Zr₂Ge in #157, neutral V_Zr (11-fold site), 27-atom supercell; optB88-vdW; density of states within about 0.4 eV of the Fermi energy: 0.835 states/eV per atom
In2AlP3 in P21, neutral In vacancy (site 1 of 2), 24-atom cell, from the pure elements; r2SCAN (remark: doubtful: it includes the strain energy of another functional's geometry); formation enthalpy: 4.56 eV